Computed values

Crystal  Symmetry  System  Functional  Remark  Result
transition state in the aqueous cleavage of the Si-O bond of Si(CH3)2-O in the ring Si(CH3)2O(SiH2O) (a cluster model of a low-k organosilicate) by OH⁻  -  3 further explicit waters, etchant at 1 mol/L, direct path with no adduct; at this point: Si-O forms, Si-O breaks and H transfer  ωB97M-V/SMD//B3LYP-D4  -  Si-O Wiberg bond order (bond to the leaving group) 0.64; intrinsic atomic orbital charge on the central Si 1.69 e; intrinsic atomic orbital charge on the leaving O -1.05 e; Si-O Wiberg bond order (forming bond) 0.06
transition state of the gas-phase oxidative addition Rh(Me-amd)(CO)2 + HBr → RhH(Me-amd)Br(CO)2  -  singlet path; Me-amd: N,N'-dimethylacetamidinate  ωB97X-D3(BJ)  -  Br-H distance (breaking bond) 1.84 Å; Br-H Mayer bond order (breaking bond) 0.34; Rh-Br distance (forming bond) 2.70 Å; Rh-Br Mayer bond order (forming bond) 0.61; Rh-H distance (forming bond) 1.59 Å; Rh-H Mayer bond order (forming bond) 0.59
PdSi  No. 62  free-standing (100) nanofilm (thickness 1.12 nm), 16 atomic layers, Si termination top and bottom, bulk-truncated d12(Si–Pd) = 0.97 Å  PBEsol + non-self-consistent spin-orbit coupling on rescaled r2SCAN geometries  -  density of states at the Fermi level 0.334 states/(eV atom)
baddeleyite-type HfO2  -  nitrogen–nitrogen complex (N_O–N_O), 3-fold Hf-coordinated O site (mean distance 2.08 Å) and 3-fold Hf-coordinated O site (mean distance 2.08 Å), total magnetic moment 1 μB for q = +1 and 0 μB for q = 0  DD-r2SCAN  it has rearranged away from the named sites; one charge is never the lowest (negative U); such values missed their lab check  vertical emission energy if radiative (electron capture at charge +1) 1.89 eV; vertical photoionization energy (electron release from charge 0) 4.71 eV
(110)-oriented Si with an otherwise H-saturated surface  -  reaction GeCl3* + H* → GeCl2* + HCl(g) (elimination from an adsorbed fragment; the group's Cl leaves with the other site's H) at two bonded surface atoms (Si-GeCl3 and Si-H), periodic cell with a 1.25 nm² cross section  transition-state theory on rev-vdW-DF2//r2SCAN+rVV10  not checked against measurements; the saddle may be that of another motion  log10 of the rate constant of crossing the barrier in s⁻¹ (400 °C) -1.7; log10 of the rate constant of crossing the barrier in s⁻¹ (600 °C) 2.0; log10 of the rate constant of crossing the barrier in s⁻¹ (800 °C) 4.3; log10 of the rate constant of crossing the barrier in s⁻¹ (1000 °C) 5.9
carbon interstitial close to the amorphous Al2O3/amorphous InGaZn4O7 interface  -  2.0 Å deep in a-Al2O3 from interface 2, coordination 1 Al + 2 O (q = +2), 2 Al + 1 O (q = 0)  TASK  one site in one model; a metastable level in HSE06; not converged with the cell's size; the same calculation in HSE06 missed its lab check  transition level above valence band of amorphous InGaZn4O7 (+1/0) 2.00 eV
a free-standing (011) film of 8 cation layers cut from polar orthorhombic (Pca21) Hf0.5Zr0.5O2  -  polar axis c, Hf and Zr in alternate planes, with 1 × (O replaced by 2 F) on each face per 37 Å² cell, faces named by its polarization as cut  r2SCAN+rVV10  not checked against measurements; the film left that phase as it relaxed, and what it became depends on the search; the bare film is only metastable  energy change from the bare film (per O replaced by 2 F, taking up HF and giving off H2O, negative if favorable) -3.153 eV
polar Pca2₁ phase of Hf0.75Zr0.25O2 with 3.12 cat.% Si  -  no applied stress, Hf23Zr8SiO64 quasirandom supercell (one configuration), homogeneous reversal via polar-spacer layer interchange  LDA  not checked against measurements  energy of the reversed state relative to the start, with the dopants left in place -1.5 meV per formula unit; spontaneous polarization (half the charge switched along c) 52.2 μC/cm²
PtAl2  No. 225  nitrogen interstitial migration  PBEsol + harmonic transition-state theory on rescaled r2SCAN geometries and vibrations  not checked against measurements; the lowest interstitial has a host atom off its site, which may take a high barrier to reach; in the undisturbed crystal it would dissolve less, bind to vacancies much more strongly and perhaps move faster  log10 of the diffusivity in m²/s (100 °C) -25.0; log10 of the diffusivity in m²/s (400 °C) -17.0; log10 of the diffusivity in m²/s (800 °C) -13.3; activation energy of diffusion (Arrhenius slope at 400 °C) 1.33 eV; log10 of the diffusion prefactor D0 in m²/s (400 °C) -7.0
interstitial H in amorphous SnO2  -  charge -1, with H bonded to Sn at 1.70 Å, and 2.52 Å from the nearest O  r²SCAN  a learned potential made the glass; this method's wavenumbers just missed their lab check  highest harmonic wavenumber of H 1957 cm-1; Bader charge of H -0.24 e
Ni3Si  Pm-3m  In on Ni's site, rich limits set by the pure elements or spontaneous vacancies, ignoring other compounds  optB86b-vdW on r2SCAN geometries  not checked against measurements  solution energy (Ni-rich, In from bulk In) 1.86 eV; solution energy (Si-rich, In from bulk In) 1.26 eV
N vacancy near the interface of SiO2 on the polar faces of Al0.25Ga0.75N  -  Al0.25Ga0.75N side of interface 2, the N-face (000-1) of Al0.25Ga0.75N facing SiO2, 3.2 Å in, 2 Al and 2 Ga neighbours  HSE06  one site in one model; includes a wider rearrangement of the stack; not converged with the cell's size; this method missed its lab check  transition level above valence band of Al0.25Ga0.75N (+2/+1) 1.34 eV; transition level below conduction band of Al0.25Ga0.75N (+2/+1) 2.38 eV; transition level above valence band of amorphous SiO2 (+2/+1) 2.26 eV; transition level below conduction band of amorphous SiO2 (+2/+1) 5.22 eV; transition level above valence band of Al0.25Ga0.75N (+1/0) 3.62 eV; transition level below conduction band of Al0.25Ga0.75N (+1/0) 0.10 eV
Ta2C  No. 164  nitrogen interstitial migration, easiest diffusion direction, lying in (001)  RPBE + harmonic transition-state theory on rescaled r2SCAN geometries and vibrations  not checked against measurements; one saddle of the network is mostly a move of host atoms, with an assumed prefactor  log10 of the diffusivity in m²/s (100 °C) -37.6; log10 of the diffusivity in m²/s (400 °C) -23.6; log10 of the diffusivity in m²/s (800 °C) -17.0; activation energy of diffusion (Arrhenius slope at 400 °C) 2.34 eV; log10 of the diffusion prefactor D0 in m²/s (400 °C) -6.1
hydroxylated monoclinic ZrO2(-111), with 2.3 terminal OH, 2.3 bridging OH and 2.3 H2O per nm²  -  reaction O-H* + Zr(NMe2)4 → O-Zr(NMe2)3* + HNMe2 (first ligand exchange), 1.33 nm² cell  r2SCAN+rVV10  other bonds change too  H-N distance at the transition state (a bond that the reaction forms) 1.41 Å; Zr-O distance at the transition state (a bond that the reaction forms) 2.24 Å; O-H distance at the transition state (a bond that the reaction breaks) 1.11 Å; Zr-N distance at the transition state (a bond that the reaction breaks) 2.17 Å; lower bound on the transition state's imaginary frequency 76 cm-1
CoAl  No. 221  O atoms dispersed at random in the lattice interstices, 6.1 for every 100 sites of the host lattice, starting from ferromagnetic order  r2SCAN on PBEsol geometries  the interstitials may not be on their most stable site; not fully relaxed; this functional tends to overestimate metals' moments  density of states at the Fermi level 0.31 states/(eV atom)
SiBr3CH3* → SiBr2CH3* + Br* on the Si/Ti-terminated C54-TiSi2(131) surface (lattice parameters a < b < c)  -  -  RPBE//rev-vdW-DF2  not checked against measurements  reaction energy (each species adsorbed separately) -2.02 eV
short-circuited Au(001)/PbTiO3(001)/Au(001) capacitor with a tetragonal P4mm film  -  TiO2-terminated film of 17 cation planes between fcc Au electrodes strained to fit it, abrupt single-domain  LDA on r2SCAN+rVV10 geometries  not checked against measurements; the electrode is strained by up to 5.7%; sensitive to the k-mesh; a band edge is near the Fermi level in r2SCAN+rVV10, so carriers may spill into the film  out-of-plane electric field in the film (negative if it opposes the polarization) -2.5 MV/cm
zircon-type HfSiO4  -  lanthanum-on-hafnium substitution, charge +1, spin 1, about C1 symmetry, nucleus: O with 1 Si at 1.65 Å and 1 Hf at 2.09 Å, with the most spin, mean of 2 alike  HSE06  the defect's images may have set the spin's place  principal ¹⁷O hyperfine value (smallest in size) 17.5 MHz; principal ¹⁷O hyperfine value (middle in size) 18.1 MHz; principal ¹⁷O hyperfine value (largest in size) -120 MHz; core-polarization part of the isotropic ¹⁷O hyperfine coupling 38.8 MHz
Ga_Hf defect near the interface between amorphous HfO2 and the amorphous InGa3Zn2O8 beneath it  -  1.5 Å into the amorphous HfO2 from interface 2, at a site bonded to 6 O, Fermi level at the VBM of amorphous InGa3Zn2O8, against α-Ga and hcp Hf  r²SCAN  one site in one model; includes a wider rearrangement of the stack; not checked against measurements  formation energy (charge 0) 7.02 eV
a shorted capacitor of polar (Pca21) HfO2 (001) between Mo(110) electrodes  -  8 cation planes thick, bcc Mo strained to fit the film, abrupt single-domain model, polarization counted from cubic fluorite, with 1 O added for each outermost cation at its top interface, polarized away from the top interface  RPBE on r2SCAN+rVV10 geometries  not checked against measurements  shift of the top interface's electron barrier from the stoichiometric interface's 0.34 eV
*MoCl4 → *MoCl3 + *Cl on Mo(321) predosed with aluminum to 5.4 atoms nm⁻²  -  simulation cell of 1.11 nm² in the surface plane  harmonic transition-state theory on rev-vdW-DF2  this method missed its lab check on clean surfaces' barriers; it may split as it lands; may be too fast, as any rise to the separated fragments isn't counted  log10 of the forward rate constant in s⁻¹ (200 °C) 12.2; log10 of the forward rate constant in s⁻¹ (300 °C) 12.4; log10 of the forward rate constant in s⁻¹ (400 °C) 12.5
wurtzite GaN with 25% Ca and 25% Sn on the cation sublattice  -  σ = 0, Ga24Ca12Sn12N48 SQS (one configuration), homogeneous P reversal, wurtzite → h-BN-like → inverted wurtzite  r2SCAN+rVV10  -  volume per cation site (at the transition state) 26.25 Å³; c/a ratio (at the transition state) 1.314; calculated band gap (at the transition state) 0.31 eV
hydroxylated anatase TiO2(001) with 4.7×10¹⁴ cm⁻² terminal OH groups  -  reaction O-H* + TiCp2Me2 → O-Ti(C5H5)2Me* + CH4 (first ligand exchange), 1.28 nm² slab cell  transition-state theory on rev-vdW-DF2//r2SCAN+rVV10  r2SCAN+rVV10 missed its lab check on barriers  log10 of the rate constant of crossing the barrier in s⁻¹ (from the adsorbed state, 100 °C) 11.5; log10 of the rate constant of crossing the barrier in s⁻¹ (from the adsorbed state, 200 °C) 11.7; log10 of the rate constant of crossing the barrier in s⁻¹ (from the adsorbed state, 300 °C) 11.8; log10 of the rate constant of crossing the barrier in s⁻¹ (from the adsorbed state, 400 °C) 11.9
amorphous 3:1:2 indium-gallium-zinc oxide  -  O atom (bonded to 3 In and 1 Ga; 3.10 Å from the defect) at an O vacancy with one H 2.8 Å away (charge -1; as H on metal; the missing O was bonded to 1 In, 1 Ga and 2 Zn; the metals nearest to the vacant site are Ga at 1.5 Å, In at 1.8 Å, Zn at 2.7 Å, Zn at 2.9 Å and Zn at 3.0 Å)  LAK on r2SCAN geometries  such values missed their lab check; a learned potential made the glass; it may ionize in a larger cell; metals trap two of the electrons, and in HSE06 such forms are almost never as stable as charge +1  quadrupole coupling C_Q of ¹⁷O -2.92 MHz